Simulation summary

[RPBE] Ti diffusion along the symmetrical [1-10] tilt boundary (Σ = 3, (111) boundary plane) in face-centred cubic Rh (remark: the same calculation in r2SCAN missed its lab check): diffusion barrier of the Ti_RhV_Rh pair along [1-10] = 1.67 eV, diffusion barrier of the Ti_RhV_Rh pair along [11-2] = 1.67 eV